Ir substituting for Nb in ilmenite-type LiNbO3 (R-3) (1 in 8) was studied in r2SCAN (remark: doubtful), where its largest spin moment on one atom equals 0.955 μB.
VSnO4 (I41md) was studied in GAM, where its density of states within about 0.4 eV of the Fermi level equals 0.350 states/eV per atom, its spin polarisation near the Fermi level equals 99.98 % and its largest spin moment on one atom equals 1.139 μB.
Within r2SCAN+SOC, In substituting for Ge (next to 2 Ir and 2 Ni) in La2Ni3IrGe4 (Cmm2) (1 in 12) is found to have a density of states within about 0.4 eV of the Fermi level of 0.650 states/eV per atom.
orthorhombic ZrTaAu8 (Cmmm, No. 65) was studied in r2SCAN (remark: doubtful: the cell and its end members may not have kept one structure), where its energy of mixing from TaAu4 and ZrAu4 in the I4/mmm structure equals 63.11 meV/atom.
Within MS2, hexagonal MgPbSSe (P-6m2, No. 187) is found to have a computed smallest direct gap of 1.269 eV.
Within HSE06, Bi substituting for Ru in B2 RuAl (Pm-3m) (1 in 16) is found to have a substitution energy of 1.48 eV.
A neutral platinum-on-selenium antisite (PtSe) (site 2 of 3) in trigonal Pt3TeS2Se3 (P3m1, No. 156) (cell size N_atoms = 36) was studied in r2SCAN+D3(BJ), where its density of states within about 0.4 eV of the Fermi level equals 0.210 states/eV per atom.
tetragonal Cs2PoCl2Br4 (I4/mmm, No. 139) was studied in SCAN+rVV10, where its hole mass (harmonic mean over directions) equals 1.787 m_e.